DFT results

U2Ta [P6/mmm]; DFT-PBEsol; wavenumber of the lowest-lying optical phonon at the Brillouin zone centre (negative if imaginary) 96.54 cm⁻¹
Sn2GeSeTe2 [P3m1], -3% equibiaxial strain in (0001), other strain components zero; DFT-PBEsol; strain-induced change in total energy 18.33 meV per atom; half-trace of the in-plane stress tensor (compression negative) -3.559 GPa
CdSnMg2Te4 [I-4]; DFT-PBEsol; calculated density 4.521 g/cm3; avg. NN distance r_NN 2.829 Å; lattice parameter along the a axis 6.617 Å; unit-cell edge length c 13.26 Å; ⟨d⟩ from the Mg site to its 4 NNs 2.795 Å
rutile-type IrO2; r2SCAN+rVV10; N(E) within ~0.2 eV of E_F 0.464 states/eV per atom
Hf2MnIr2NiAl2 [P-4m2]; PET-OMat-S (machine-learned potential) (remark: without LO-TO splitting); highest optical phonon frequency at Γ 310 cm⁻¹
HfTi4N5 [I4/mmm]; DFT-PBEsol; ΔE_f -1.89 eV per atom
NdBi2O4Cl [P4/mmm]; PBEsol+SOC; maximum local spin moment 2.712 Bohr magnetons; maximum absolute local orbital moment 1.827 Bohr magnetons
Mg4PbSiO8 [P3m1]; DD-r2SCANH; computed band gap E_g 5.07 eV